With HSE06 on r2SCAN geometries, we obtain for an O atom (bonded to 3 In; to 4 In without the defect; 3.60 Å from the defect) at an O vacancy holding one H (charge -1; as H on metal; the missing O was bonded to 2 In and 1 Zn; nearest metals In at 1.6 Å, In at 1.8 Å, Zn at 2.2 Å, Zn at 2.6 Å and In at 3.4 Å) in amorphous InGaZnO$_{4}$ with a low mass density of 5.24 g cm⁻³ (remark: such values missed their lab check; a learned potential made the glass; metals trap two of the electrons, and in HSE06 such forms are almost never as stable as charge +1) a quadrupole coupling C_Q of ¹⁷O of 5.11 MHz. Calculations on an O atom (bonded to 3 Ga; to 2 Ga without the defect; 2.49 Å from the defect) at interstitial H (charge -1; as H on metal; nearest metals Ga at 1.6 Å, Ga at 2.3 Å, Ga at 2.6 Å, Ga at 2.7 Å and Ga at 3.1 Å) in amorphous Ga$_{2}$O$_{3}$ with r2SCAN (remark: such values missed their lab check; a learned potential made the glass; usually not the lowest form at this charge; includes a lasting rearrangement of the glass; the sign means little, as η is near 1) yield a quadrupole coupling C_Q of ¹⁷O of 5.27 MHz and a field-gradient asymmetry η of 0.98.